Simulation summary

HSE06 ΔSCF on r2SCAN geometries gives an O atom (neighbours Ga at 1.85 Å (which has 5 O), Ga at 1.90 Å (5 O), Ga at 1.94 Å (4 O); 2.62 Å from the defect) at interstitial H (charge -1; as H on metal; nearest metals Ga at 1.7 Å, Ga at 1.8 Å, Ga at 2.6 Å, Ga at 2.9 Å and Ga at 3.2 Å) in amorphous Ga$_2$O$_3$ (a-Ga$_2$O$_3$) (remark: not checked against measurements; a learned potential made the glass; usually not the lowest form at this charge; without the cell's charged background, about 0.2 eV higher per unit of positive charge) a core-electron binding energy shift ΔCEBE of O 1s from the O mean in the defect-free film of -0.72 eV.

PBEsol ΔSCF on r2SCAN+rVV10 geometries gives a surface O atom (bonded to 2 H and 2 La; donating 2 H bonds to O; 0.3 Å above the adsorbate-free surface's top heavy atom) beside reacted HBr (split into Br (on La) and H (on O)) on hydroxylated (0001) surface of hexagonal La$_2$O$_3$ with 10.0 OH groups per nm² (adsorbed at a surface density of 0.83 × 10¹⁴ per cm²) (remark: its lab check passed, but had no case like this; one of several forms of this termination; the surface is metastable, as it has a lower form; the substrate's O line converged slowly; other products may be lower; a little less sure, as it converged slowly) a binding energy offset of the oxygen 1s photoemission peak from the substrate's own peak of 3.75 eV.

PBEsol ΔSCF on r2SCAN+rVV10 geometries predicts that an O atom (bonded to C and Si; accepting an H bond from O; one of 3 alike) of intact adsorbed (3-aminopropyl)triethoxysilane on dried amorphous SiO2, with strained, exposed Si and 1.4 free OH per nm² (coverage 0.69 per nm²) (remark: not checked against measurements; one small patch, and a learned potential made the glass; the surface is metastable, as it has a lower form) has a core-level O 1s binding-energy shift (relative to O bonded to C and Si in gaseous APTES) of 0.83 eV.

HSE06 ΔSCF on r2SCAN geometries gives an O atom (neighbours Zn at 1.95 Å (which has 4 O), In at 2.10 Å (5 O), In at 2.16 Å (6 O), In at 2.28 Å (6 O)) in amorphous In-Zn oxide (In:Zn = 2:1) (defect-free, quenched sample 3) (remark: not checked against measurements; a learned potential made the glass) a core-electron binding energy shift ΔCEBE of O 1s from the O mean in the defect-free film of 0.33 eV.